Simulation summary

r²SCAN predicts that BaHf2O5 [C2/m] has an electron mass (along b) of 0.77 m_e, an electron mass (at 20° from the normal to the bc plane) of 1.3 m_e and an electron mass (at 20° from c) of 2.3 m_e.
r2SCAN+U+rVV10 predicts that Cl4Tl2V [I4/mmm, No. 139] has an electron mass (in the ab plane) of 0.45 m_e and an electron mass (along c) of 22 m_e.
r2SCAN+rVV10 gives C11H11N3O2S [P-1, No. 2] an electron mass (at 2° from a) of 1.8 m_e, an electron mass (at 3° from c) of 15 m_e and an electron mass (at 3° from the normal to the ac plane) of 41 m_e.
r²SCAN predicts that K2Sn(NH2)6 [R-3] has an electron mass (in the ab plane) of 0.47 m_e and an electron mass (along c) of 0.45 m_e.
r2SCAN+rVV10 predicts that Ba2PI [R-3m] has an electron mass (in the ab plane) of 0.46 m_e and an electron mass (along c) of 0.48 m_e.
r2SCAN+rVV10 gives AlInSr2Te5 [Cmc21, No. 36] an electron mass (along c) of 0.46 m_e, an electron mass (along a) of 0.94 m_e and an electron mass (along b) of 1.8 m_e.
r2SCAN+rVV10 predicts that C10H6Cl4GaNSe2 [P-1, No. 2] has an electron mass (at 11° from b) of 2.1 m_e and an electron mass (at 16° from a) of 9.6 m_e.
r2SCAN+U gives CaCo2O8P2 [C2/c, No. 15] an electron mass (along a) of 7.5 m_e and an electron mass (along b) of 41 m_e.
r2SCAN+rVV10 gives AgAsFr2 [Cmcm, No. 63] an electron mass (along c) of 0.21 m_e, an electron mass (along a) of 0.24 m_e and an electron mass (along b) of 0.48 m_e.
r²SCAN gives CaCdLi2Sb2 [Pmc21, No. 26] an electron mass (along a) of 0.43 m_e, an electron mass (along b) of 0.78 m_e and an electron mass (along c) of 1.1 m_e.
r2SCAN+U predicts that FeO6WZn2 [P1, No. 1] has an electron mass (at 10° from [110]) of 1.1 m_e, an electron mass (at 9° from [1−10]) of 1.4 m_e and an electron mass (normal to the ab plane) of 23 m_e.
r2SCAN+rVV10 predicts that AgCs2I6Np [P-3m1, No. 164] has an electron mass (in the ab plane) of 48 m_e.
r2SCAN+U predicts that BaCsF6Mo [Imma, No. 74] has an electron mass (along a) of 0.55 m_e, an electron mass (along c) of 2.7 m_e and an electron mass (along b) of 4.1 m_e.
r2SCAN+rVV10 predicts that SrSbS2F [P4/nmm] has an electron mass (in the ab plane) of 0.084 m_e and an electron mass (along c) of 5.1 m_e.
r2SCAN+rVV10 predicts that Br3F2Pu2 [C2/m, No. 12] has an electron mass (at 24° from [101]) of 6.0 m_e and an electron mass (along b) of 24 m_e.
r²SCAN gives CuK2N6O12Pb [Fmmm, No. 69] an electron mass (along a) of 0.85 m_e and an electron mass (along b) of 1.1 m_e.
r²SCAN gives AcGaNpO6 [P312] an electron mass (in the ab plane) of 6.2 m_e and an electron mass (along c) of 13 m_e.
r²SCAN gives H14Mg3Yb4 [P-62m, No. 189] an electron mass (in the ab plane) of 1.3 m_e and an electron mass (along c) of 0.58 m_e.
r2SCAN+rVV10 gives CsSSiTe2Tl [C2/m, No. 12] an electron mass (at 8° from a) of 0.31 m_e, an electron mass (at 8° from the normal to the ab plane) of 0.71 m_e and an electron mass (along b) of 3.3 m_e.
r²SCAN predicts that ErNbO4 [C2/c] has an electron mass (at 9° from c) of 1.2 m_e, an electron mass (at 9° from the normal to the bc plane) of 2.0 m_e and an electron mass (along b) of 5.7 m_e.
r²SCAN predicts that La2SiO4(CO3) [P-1] has an electron mass (at 7° from c) of 12 m_e, an electron mass (at 7° from the normal to the bc plane) of 22 m_e and an electron mass (along b) of 30 m_e.
r²SCAN gives ordered CuGa0.5Al0.5O5As [P21, No. 4] an electron mass (along b) of 15 m_e, an electron mass (at 10° from the normal to the bc plane) of 22 m_e and an electron mass (at 10° from c) of 39 m_e.
r2SCAN+rVV10 gives Br5Ca2Fr3I2 [I4/mmm, No. 139] an electron mass (in the ab plane) of 0.31 m_e and an electron mass (along c) of 0.33 m_e.
r²SCAN gives Cu2F8Mg [P21/c, No. 14] an electron mass (at 26° from [101]) of 1.0 m_e, an electron mass (at 12° from [10−1]) of 2.2 m_e and an electron mass (along b) of 34 m_e.
r²SCAN predicts that LiCuThS3 [Cmcm] has an electron mass (along a) of 0.92 m_e, an electron mass (along b) of 1.3 m_e and an electron mass (along c) of 3.0 m_e.
r²SCAN gives HO3PRb2 [Pnma, No. 62] an electron mass (along a) of 1.1 m_e, an electron mass (along b) of 1.8 m_e and an electron mass (along c) of 2.6 m_e.
r2SCAN+U gives LaO3Ti [R-3c, No. 167] an electron mass (in the ab plane) of 1.6 m_e and an electron mass (along c) of 1.6 m_e.
r2SCAN+rVV10 gives C22H42Si2 [P-1] an electron mass (along a) of 2.3 m_e and an electron mass (at 24° from the normal to the ac plane) of 37 m_e.
r2SCAN+U predicts that TlFe(SO4)2 [R-3] has an electron mass (in the ab plane) of 9.6 m_e.
r²SCAN predicts that INiO6Rb2 [C2/m, No. 12] has an electron mass (along b) of 4.0 m_e and an electron mass (along c) of 9.4 m_e.
r2SCAN+rVV10 predicts that Na3Nd2Te6Y [C2/m, No. 12] has an electron mass (along a) of 0.40 m_e, an electron mass (along b) of 0.41 m_e and an electron mass (normal to the ab plane) of 0.59 m_e.
r2SCAN+rVV10 gives Cl18Ta6Y [R-3, No. 148] an electron mass (in the ab plane) of 41 m_e and an electron mass (along c) of 12 m_e.